| Compound | Symmetry | System | Theory | Remark | Result |
|---|---|---|---|---|---|
| BaMgAsF | P4/nmm | C on As's site | r²SCAN with HSE06 band edges | - | transition level above valence band (0/-1) 1.19 eV; transition level below conduction band (0/-1) 1.01 eV |
| AgAlGe<sub>2</sub>O<sub>6</sub> | C2/c | N<sub>O</sub> defect, Wyckoff position 8f (0.15, 0.46, 0.47) | hybrid DFT (HSE06) | further charges may be stable | transition level above valence band (0/-1) 1.39 eV; transition level below conduction band (0/-1) 1.85 eV |
| magnesium selenate | Pnma | Li<sub>Mg</sub> defect | hybrid DFT (HSE06) | - | transition level above valence band (+1/0) 0.88 eV; transition level below conduction band (+1/0) 4.75 eV; transition level above valence band (0/-1) 0.93 eV; transition level below conduction band (0/-1) 4.69 eV |
| magnesium oxide | - | B<sub>Mg</sub>-Ti<sub>Mg</sub> | hybrid DFT (HSE06) | B_Mg–Ti_Mg(-2) has rearranged away from the named sites; the host may rearrange around B_Mg–Ti_Mg(-2); some electrons of B_Mg–Ti_Mg(-2) may be the host's own; B_Mg–Ti_Mg(-3) can rearrange into a lower defect; B_Mg–Ti_Mg(-3) has rearranged away from the named sites; the host may rearrange around B_Mg–Ti_Mg(-3); some electrons of B_Mg–Ti_Mg(-3) may be the host's own; B_Mg–Ti_Mg can rearrange into a lower defect | transition level above valence band (-2/-3) 6.06 eV; transition level below conduction band (-2/-3) 0.48 eV |